First-principles data

Zr2TaC3 (No. 139), point defect F_i by DFT-r2SCAN (remark: with one C atom pushed out of its site, with the framework broken) => binding energy of one added F atom 0.64 eV
Fe5Co4Ge (No. 166) by DFT-r2SCAN => mean energy of a set of vacancies 1.31 eV